orthorhombic Ag₂Al₉Sr₃ (Immm, orthorhombic); DFT-r2SCAN; elastic stiffness C11 125 GPa; elastic stiffness C12 39.8 GPa; elastic stiffness C13 25.3 GPa; elastic stiffness C22 102 GPa; elastic stiffness C23 33.5 GPa; elastic stiffness C33 114 GPa